* BaPuAu2Sn2 (space group P-3m1): r2SCAN meta-GGA nearest neighbours (Au–Sn) 2.79 Å, nearest neighbours (Pu–Au) 3.22 Å, nearest neighbours (Ba–Sn) 3.69 Å
* CaW2O2(PO4)2 (space group Fddd): r2SCAN+U nearest neighbours (P–O) 1.53 Å, nearest neighbours (W–O) 1.89 Å, nearest neighbours (Ca–O) 2.47 Å
* Sr2MgPt4Sn3 (space group P-4m2): r2SCAN meta-GGA nearest neighbours (Pt–Sn) 2.64 Å, nearest neighbours (Mg–Pt) 2.69 Å, nearest neighbours (Sr–Sn) 3.49 Å
* Mg2GaAs (space group Cm): r2SCAN meta-GGA nearest neighbours (Ga–Ga) 2.44 Å, nearest neighbours (Mg–As) 2.57 Å, nearest neighbours (Mg–Ga) 2.71 Å
* K2PaNpN4 (space group P2/m): r2SCAN meta-GGA nearest neighbours (Np–N) 2.12 Å, nearest neighbours (Pa–N) 2.17 Å, nearest neighbours (K–N) 2.95 Å
* Ti2Nb4Mo3 (space group P-3m1): r2SCAN meta-GGA nearest neighbours (Ti–Mo) 2.69 Å, nearest neighbours (Nb–Mo) 2.74 Å, nearest neighbours (Nb–Nb) 2.74 Å
* FeRh5 (space group C2/m): r2SCAN meta-GGA nearest neighbours (Fe–Rh) 2.62 Å, nearest neighbours (Rh–Rh) 2.65 Å
* LiCaMnH8 (space group I-4): r2SCAN meta-GGA nearest neighbours (Mn–H) 1.53 Å, nearest neighbours (Li–H) 2.02 Å, nearest neighbours (Ca–H) 2.22 Å
* Ta3O2 (space group Aem2): r2SCAN meta-GGA nearest neighbours (Ta–O) 2.12 Å, nearest neighbours (Ta–Ta) 2.68 Å
* Ti4Al (space group Imma): r2SCAN meta-GGA nearest neighbours (Ti–Ti) 2.63 Å, nearest neighbours (Ti–Al) 2.78 Å
* Ca6Pb2NH (space group Fm-3m): r2SCAN meta-GGA nearest neighbours (Ca–N) 2.37 Å, nearest neighbours (Ca–H) 2.57 Å, nearest neighbours (Ca–Pb) 3.49 Å
* Sr2AgAl3Ge4 (space group P-4m2): r2SCAN meta-GGA nearest neighbours (Al–Ge) 2.51 Å, nearest neighbours (Ag–Ge) 2.70 Å, nearest neighbours (Sr–Ge) 3.41 Å
* Sc4Ru2Cu (space group R-3m): r2SCAN meta-GGA nearest neighbours (Sc–Ru) 2.71 Å, nearest neighbours (Sc–Cu) 2.79 Å
* Ba2FeInO6 (space group Fm-3m): r2SCAN+U nearest neighbours (Fe–O) 1.91 Å, nearest neighbours (In–O) 2.15 Å, nearest neighbours (Ba–O) 2.87 Å
* Cs4KZn3F12 (space group Im-3m): r2SCAN meta-GGA nearest neighbours (Zn–F) 1.85 Å, nearest neighbours (K–F) 2.51 Å, nearest neighbours (Cs–F) 3.09 Å
* Sr2AuSi3 (space group Fmmm): r2SCAN meta-GGA nearest neighbours (Si–Si) 2.36 Å, nearest neighbours (Au–Si) 2.46 Å, nearest neighbours (Sr–Si) 3.31 Å, nearest neighbours (Sr–Au) 3.36 Å